DFT results

gas-phase dissociative attachment (e + GeO(OH)2 → OH⁻ + GeO(OH)) by B2GP-PLYP-D3(BJ)//ωB97X-D3(BJ) (remark: not checked against measurements) => thermodynamic threshold energy at 0 K 2.37 eV
diamond-cubic Ge (Fd-3m), B on Ge's site next to interstitial H, at the measured lattice, charge 0, atom: B with 1 H at 1.31 Å and 3 Ge at 2.12 to 2.13 Å, part of the defect by r²SCAN ΔSCF (remark: such values missed their lab check, which had only other elements; one k-point can split like atoms by about 0.3 eV; less sure, as charge may have moved towards the hole) => B 1s core-level shift with respect to B_Ge in the -1 charge state 0.38 eV, core-hole screening contribution to the B 1s binding-energy shift with respect to substitutional B_Ge with charge -1 0.04 eV
Ta solute at the Cu Σ5(210)[001] STGB (fcc), sitting substitutionally on Cu positions, solute excess counted as 7.0 solute atoms per nm² by r²SCAN + Landauer transport (remark: this method missed its lab check on pure metals' clean boundaries; may not be converged) => change in specific resistance relative to the clean grain boundary 0.824 fΩ m², RA product 0.965 fΩ m², mean electron reflection probability 52.8 %, ballistic Landauer conductance per unit area 0.5468 ×10¹⁵ S/m²
monoclinic (P21/c) Hf0.5Zr0.5O2 with Te on 12.5% of the cation sites, stress-free, one quasi-random Hf14Zr14Te4O64 cell by GGA-PBEsol => orientationally averaged static dielectric constant, clamped cell 23.3, lowest principal static κ at fixed strain 20.0, intermediate principal static dielectric constant (strain-clamped) 24.0, largest principal low-frequency dielectric constant, clamped (fixed strain) 25.9
amorphous GaZnO_x (Ga/Zn = 1/1), O atom (bonded to 4 Zn at 1.93 to 2.01 Å), quenched sample no. 2, free of defects by HSE06 on r²SCAN geometries (remark: such values missed their lab check; a learned potential made the glass) => ¹⁷O QCC (C_Q) 1.78 MHz
SrSnO3 with the perovskite structure, (110)-oriented film under -2% biaxial strain, Pnma phase by DFT-LDA (remark: not checked against measurements) => calculated band gap 2.5 eV
amorphous mixed oxide of indium, gallium and zinc in the atomic proportions 4:1:1, In atom (bonded to 5 O; 2.50 Å from the defect) at interstitial H (charge +1; as a hydroxyl; nearest metals In at 2.5 Å, In at 2.6 Å, In at 2.8 Å, Ga at 3.1 Å and In at 3.1 Å) by LAK on r²SCAN geometries (remark: such values missed their lab check, which had only other elements; a learned potential made the glass) => ¹¹⁵In quadrupolar coupling constant C_Q 83 MHz
Ti2N (dititanium nitride) (P42/mnm), germanium incorporated on the titanium sublattice by r2SCAN meta-GGA => Ge magnetic moment 0.0 Bohr magnetons, relaxation volume 2.4 Å3, minimum Ge-N distance 2.06 Å
gas-phase reaction SiH4 + H2S → SiH3(SH) + H2 by ωB97M(2)//PBE0-D3(BJ) (remark: not checked against measurements; the barrier from the reactants' complex may be much higher) => ΔH‡ (298 K), one step, relative to separated reactants 213.3 kJ mol⁻¹
wurtzite GaN (P63mc), Ga on N's site, charge +1, spin 3/2, about C3v symmetry, nucleus: Ga with 4 Ga at 2.33 to 2.34 Å, part of the defect and with the most spin by PBEsol on HSE06 geometries => nuclear quadrupole coupling constant (NQCC) of gallium-69 -0.27 MHz, local spin population from Voronoi analysis 0.990 electrons
Ni/1H-MoSe2 free-standing monolayer with a four-Se vacancy cluster made of two adjacent empty columns (one Ni atom), at its final position after adsorption by r²SCAN+rVV10 (remark: this method missed its lab check) => out-of-plane distance from the center plane of the sheet 1.14 Å
slab model of the orthorhombic Pbcn Hf0.5Zr0.5O2 (001) surface (free-standing, 4 cation layers), orientation given in the axes of a 5.0 × 5.7 × 5.2 Å cell, Hf planes alternating with Zr planes, both faces clean by r²SCAN+rVV10 (remark: not checked against measurements) => effective coordination number (ECoN) of cation layer 1, counted from the surface (average of the two surfaces) 4.55, effective coordination number (ECoN) of cation layer 2, counted from the surface (average of the two surfaces) 5.8